We ran HSE06 hybrid DFT on InGa3Al8As12 in Cm (remark: doubtful) and found that its average electron effective mass is 0.32 m_0.
When AsNO in Cc is calculated with r2SCAN meta-GGA, the average electron effective mass is 0.51 m_0.
We ran HISS on SnGePt2O8 in Immm and found that its average electron effective mass is 0.33 m_0.
We ran DFT (PBEsol) on AlGa3PAs3 in Pmm2 and found that its average electron effective mass is 0.07 m_0.
We ran r2SCAN meta-GGA on melilite-type barium magnesium disilicate and found that its average electron effective mass is 0.48 m_0.
When Mg3CdTi4N8 in P1 is calculated with r2SCAN meta-GGA, the average electron effective mass is 1.23 m_0.
When AlCuSeTe in Cc is calculated with HISS, the average electron effective mass is 0.16 m_0.
We ran r2SCAN meta-GGA on SrZnO2 in P3121 and found that its average electron effective mass is 0.38 m_0.
When FrAsH in C2/m is calculated with r2SCAN+SOC, the average electron effective mass is 0.35 m_0.
We ran r2SCAN meta-GGA on AgZnInTe3 in Cm and found that its average electron effective mass is 0.08 m_0.
When Al5PSb3As in Cm is calculated with WC, the average electron effective mass is 0.37 m_0.
We ran r2SCAN+D3(BJ) on Ag2GeS2Se in Cmc2_1 and found that its average electron effective mass is 0.14 m_0.
We ran DFT-LDA on CsInBr3 in R-3 and found that its average electron effective mass is 0.24 m_0.
When Cs2GeBr4ClI in I4mm is calculated with AM05, the average electron effective mass is 0.38 m_0.
We ran mBEEF on NaAlPo2 in I4/mcm and found that its average electron effective mass is 0.24 m_0.
When SnGe4C2Si in I-4 is calculated with DFT (PBEsol), the average electron effective mass is 0.12 m_0.
When HgCd4S2Se3 in R3m is calculated with r2SCAN meta-GGA, the average electron effective mass is 0.07 m_0.
We ran GLLB-SC on MgBePbGeP4 in I-4 and found that its average electron effective mass is 0.34 m_0.
When a nanosheet of W2S3Te in C2/m (1 layer thick) is calculated with r2SCAN+SOC, the average electron effective mass is 0.48 m_0.
We ran DFT (PBEsol) on AuBS2 in P2_1 (remark: doubtful) and found that its average electron effective mass is 0.69 m_0.
When a sheet of CrTe2I in C2/m (1 layer) is calculated with r2SCAN+D3(BJ) (remark: doubtful), the average electron effective mass is 0.93 m_0.
We ran TASK on Ba2CaGa2P4 in C2/m and found that its average electron effective mass is 0.34 m_0.
When MgZrIrAl in F-43m is calculated with r2SCAN meta-GGA, the average electron effective mass is 1.25 m_0.
We ran DFT-LDA on K6O2Se in P-31m and found that its average electron effective mass is 0.34 m_0.